DFT results

Calculations on Ga2VBr2Cl6 in P-3 with r2SCAN+U+rVV10 yield a layer spacing in the crystal of 10.61 Å and a shortest contact between layers of 3.87 Å.